{"formula": "tetragonal Al2Ir2O7", "sg": "I-4m2, No. 119", "xc": "time-dependent r2SCAN", "energy loss at the strongest EEL peak by time-dependent density functional theory [eV]": 30.4}
{"formula": "Mg3Te2Se", "sg": "Cmc21", "case": "temperature: 300", "xc": "derived from AMSET without the carriers' screening of phonons (r2SCAN's bands fitted to HSE06's, with spin-orbit coupling), and from the phonons' Boltzmann equation (r2SCAN+rVV10)", "peak p-type ZT at 600 K with the lattice thermal conductivity scaled from 300 K": 0.086}
{"formula": "orthorhombic Ba7In3O2", "sg": "Cmmm, No. 65", "xc": "r2SCAN+rVV10", "K0 [GPa]": 35}
{"formula": "rhombohedral CdAlSbTe", "sg": "R3m, No. 160", "case": "temperature: 600, bands: hse06, doping: 19", "xc": "Boltzmann transport at a constant relaxation time (r2SCAN's bands fitted to HSE06's, with spin-orbit coupling)", "thermopower at 600 K for 10¹⁹ cm⁻³ hole doping within the constant scattering time approximation [μV/K]": 313, "hole conductivity effective mass at 600 K and a carrier concentration of 10¹⁹ cm⁻³ [m0]": 0.47, "Fermi surface complexity factor at a hole concentration of 10¹⁹ cm⁻³ and 600 K": 1.3, "(S²σ)_max for hole doping (CRTA, τ = 10 fs, T = 600 K) [μW/(cm K²)]": 15.6, "best-axis power factor S²σ at optimal hole doping at 600 K for a relaxation time of 10 fs [μW/(cm K²)]": 16.6, "p-type power factor anisotropy at 600 K (best-axis peak over worst-axis value at the same doping)": 1.2}